First-principles data

Zn4Se3Cl2 in Pmn2_1, no. 31 / r2SCAN+rVV10 / formation energy from the elements -1.0 eV atom⁻¹
Sr2PtO4 in Pbam, no. 55, Ag at the Sr position / r2SCAN, against HSE06's band edges / donor level below the CBM 1.81 eV / ionisation energy EA of the silver acceptor measured from the valence-band edge 1.34 eV / deepest defect level measured from the nearest band edge 1.15 eV
CoNi2B in Pnma, no. 62, (110) slab, slab: large / RPBE / carbon adsorption energy calculated with the RPBE functional 1.50 eV / oxygen adsorption energy calculated with the RPBE functional -0.72 eV / difference in energy of adsorption (C minus O) at the GGA-RPBE level 2.22 eV
CdIr2Se4 in Fd-3m, no. 227 / hybrid DFT (HSE06) / theoretical band-gap energy 1.6 eV
TiW4C5 in Amm2, no. 38 / DFT (r2SCAN) / G-modulus 230 GPa / Young's modulus 567 GPa
La8Sc8SbAsSe20Br2 in P1, (001) surface / DFT (r2SCAN) / surface formation energy 0.6 J/m2
MoCr2 in Fd-3m / DFT (r2SCAN) / magnetic moment per atom 0.0 Bohr magnetons per atom
Sc2Ge2O7 in Fd-3m / hybrid DFT (HSE06) / average volume per atom 10 Å3/atom
Cu2SiSe3 in Cc, no. 9 / DFT (r2SCAN) / average volume per atom 21 Å3/atom
Sr27O26 in Fm-3m, no. 225 / hybrid DFT (HSE06) / theoretical band gap with SOC 1.13 eV / ρ 4.95 g cm⁻³ / signed distance to the hull of all other phases (positive above) 18 meV/atom
ilmenite cadmium metastannate in R-3, no. 148, start: r²SCAN / GW (G0W0@r2SCAN) / theoretical band-gap energy 3.1 eV [measured: band gap 3.07 eV (ilmenite)]
Zn2ScTi2TaO10 in Pbcm, no. 57 / r2SCANh / theoretical band-gap energy 3.8 eV
CsGdI4 in Pbcm, no. 57 / DFT (r2SCAN) / ρ 4.55 g cm⁻³ / signed distance to the hull of all other phases (positive above) 37 meV/atom / energy of cohesion 3.29 eV atom⁻¹
YMnTi2O6 in P4_2/nmc, no. 137 / DFT (r2SCAN) / average volume per atom 11 Å3/atom
V19S36 in P1, no. 1 / r2SCAN, for its lowest face / surface energy 0.14 J/m2 / electron work function 5.85 eV
KTl3Cr2V2F12 in P-4m2 / DFT (r2SCAN) / average volume per atom 15 Å3/atom
Ni2Zn3Si in Fd-3m / DFT (r2SCAN) / incompressibility 152 GPa
Ca3Sn2As2Se2 in R-3m, no. 166 / hybrid DFT (HSE06) / theoretical Eg (direct) 0.89 eV
Pb2LaCl2F5 in I4/mmm, no. 139 / r2SCAN+rVV10 / ρ 7.11 g cm⁻³ / energy of cohesion 4.76 eV atom⁻¹
ZnBe3Te4 in R3m, no. 160 / DD-RSH-CAM with spin-orbit coupling / theoretical Eg^dir − Eg (DD-RSH-CAM) 0.88 eV
Cs2Zr3Nb6Sn4C6 in R-3, no. 148 / DFT (r2SCAN) / G-modulus 31 GPa / Young's modulus 75 GPa
CsSrCaLaMg8Al8N16 in I-4, no. 82, (210) slab / DFT (r2SCAN) / E_vac − E_VBM 2.9 eV
LiGdZn2N16H32Cl8 in P2/m, no. 10 / r2SCAN+rVV10 / incompressibility 29 GPa
Lu5Co6Ni5 in R-3m, no. 166 / DFT (r2SCAN) (remark: the magnetic order is undecided) / magnetic moment per atom 0.5 Bohr magnetons per atom
LiZnAlS3 in Cmc21 / r2SCAN+rVV10 / formation energy from the elements -1.3 eV atom⁻¹
ZrGe7O16 in Immm, no. 71 / hybrid DFT (HSE06) / magnetic moment per atom 0.0 Bohr magnetons per atom
Tl2Sr3O4 in P-3m1, no. 164 / r2SCAN+rVV10 / theoretical band-gap energy 2.4 eV
Mg3ZnO4 in Pm-3m, no. 221 / hybrid DFT (HSE06) / Nv*K* (electrons, HSE06) 1 / me* (HSE06, lightest direction) 0.31 m0 / HSE06 electron effective mass along the heaviest direction 0.31 m0 / assured electron complexity factor (HSE06) 1 / assured conduction-band density of states effective mass at the HSE06 level 0.30 m0 / HSE06 minimum same-k energy spacing from the lowest conduction band to the next near the conduction band minimum (up to 5 eV) 3.91 eV
CsMg4B3N6 in P2_1/c, no. 14 / DFT (r2SCAN) / ρ 2.57 g cm⁻³ / signed distance to the hull of all other phases (positive above) 24 meV/atom / energy of cohesion 4.93 eV atom⁻¹
Sc2GeS4 in P2_1/m, no. 11 / r2SCAN+rVV10 / G-modulus 38 GPa / Young's modulus 86 GPa
CaZr20Nb6N27 in Fm-3m, no. 225 / DFT (PBEsol) / theoretical band-gap energy 0.0 eV
Ba2CaSnTe4 in P2/m, no. 10 / hybrid DFT (HSE06) / average volume per atom 38 Å3/atom